- YScInN₃ [P3m1]: DFT-PBEsol static dielectric constant 45.9
- YInAl₂N₄ [I4̄], +3% biaxial strain parallel to (001): DFT (r2SCAN) volume 13.3 Å³/atom